Calculated properties

RPBE run on Al at the Cu(111)/Ta-terminated rock-salt TaN(111) coincidence interface, one solute atom per 0.72 nm², matched at 13:9 surface cells, rotated by 13.9°, TaN strained by -2.3% and -2.3% (remark: not checked against measurements; an idealized interface, with no sites tried inside the TaN; the partner has distorted) finished: energy change on moving the solute from a substitutional site in bulk Cu to the most stable segregation site = -0.16 eV